Relaxed structures from a DFT study of interstitial B in HfZrO4 (P21)

They can include metastable forms and reference structures, such as a clean host or a free molecule. Learned potentials proposed many of the starting structures, and made any amorphous part.

A periodic cell (BHf16O64Zr16, charge +2, atomic moments summing to 0.7 μB), relaxed in r2SCAN with forces of up to 0.19 eV/Å left:
97
Lattice="-0.0046 0 10.5321 10.0993 0 5.2652 -0.0023 10.1551 5.266" pbc="T T T"
O 2.081 0.681 1.931
Zr 0.966 2.449 2.536
Zr 3.857 0.04 2.755
O 5.227 1.282 3.839
O 0.103 1.233 3.893
O 0.2 6.328 3.887
O 0.198 3.779 4.091
O 2.804 0.837 4.505
O 7.912 0.756 4.553
O 2.871 5.837 4.614
Hf 3.917 2.532 5.132
Hf 1.167 5.082 5.467
O 2.223 3.294 5.926
O 7.263 3.269 5.961
O 2.211 8.365 5.985
O 4.865 1.257 6.414
O 9.858 1.276 6.486
O 4.858 6.337 6.508
O 4.885 3.79 6.693
O 2.176 0.721 7.172
O 7.199 0.679 7.182
O 2.157 5.778 7.211
O 7.221 5.77 7.218
Zr 1.179 2.543 7.718
Zr 6.274 2.534 7.718
Zr 1.2 7.634 7.753
Zr 6.247 7.62 7.766
Zr 3.873 5.076 8.08
Zr 8.931 5.085 8.074
O 2.882 3.231 8.625
O 7.972 3.239 8.612
O 7.962 8.326 8.633
O 2.892 8.357 8.632
O 5.225 1.229 9.028
O 0.205 1.272 9.143
O 5.246 6.342 9.159
O 0.208 6.352 9.166
O 0.201 8.88 9.339
O 5.247 8.899 9.32
O 0.238 3.81 9.357
O 5.27 3.789 9.354
O 2.858 0.658 9.802
O 7.874 0.763 9.824
O 2.858 5.825 9.841
O 7.905 5.817 9.844
Hf 3.951 2.37 10.195
Hf 8.881 2.536 10.403
Hf 3.885 7.623 10.356
Hf 8.959 7.621 10.371
Hf 1.172 5.128 10.705
Hf 6.257 5.111 10.684
Hf 6.246 10.144 10.673
Hf 1.188 10.152 10.7
O 7.172 3.298 11.246
O 7.279 8.352 11.244
O 2.238 8.396 11.258
O 2.333 3.268 11.363
O 4.979 1.201 11.654
O 9.922 1.274 11.73
O 4.869 6.34 11.769
O 9.9 6.35 11.762
O 9.908 3.809 11.943
O 4.897 8.867 11.91
O 9.918 8.882 11.928
O 4.633 3.724 12.035
B 3.351 3.118 12.373
O 7.269 0.717 12.462
O 2.182 5.803 12.451
O 7.2 5.77 12.472
Zr 6.287 2.49 13.016
Zr 1.196 7.617 13.013
Zr 6.265 7.64 12.993
Zr 3.859 10.085 13.268
Zr 8.873 10.11 13.331
Zr 8.928 5.103 13.352
Zr 3.907 5.325 13.454
O 2.873 3.317 13.701
O 7.96 3.248 13.867
O 2.953 8.228 13.865
O 7.95 8.306 13.909
O 5.315 6.416 14.483
O 5.195 3.859 14.601
O 0.227 8.873 14.597
O 5.253 8.899 14.595
O 7.936 5.788 15.126
Hf 8.929 2.547 15.606
Hf 8.95 7.609 15.655
Hf 3.909 7.66 15.697
Hf 6.24 5.081 15.998
Hf 1.162 10.139 15.982
Hf 6.276 10.087 15.959
O 7.27 8.328 16.53
O 9.92 6.348 17.025
O 9.948 3.805 17.197
O 4.877 8.867 17.217
O 9.936 8.88 17.203
Zr 8.952 10.148 18.602
